| Crystal | System | Method | Binding energy of the two layers [J/m²] |
|---|---|---|---|
| BiSbSeTe2 | nanosheet, two monolayers stacked with a 180° twist, tellurium above antimony | PBE+D3(BJ) | 0.413 |
| MoSe2 | sheet, two layers, parallel, Se over Se | PET-OMAD-S+D3(BJ) (machine-learned potential) | 0.578 |